PET-OMat-S (machine-learned potential) run on rhombohedral germanium telluride, +1.6% (11-20) biaxial strain, out-of-plane dimension fixed finished: lowest optical phonon at the zone centre (negative if imaginary) = 98.36 cm⁻¹
GFN1-xTB (tight binding) run on Ge3C (P3m1) finished: lowest optical phonon at the zone centre (negative if imaginary) = 42.86 cm⁻¹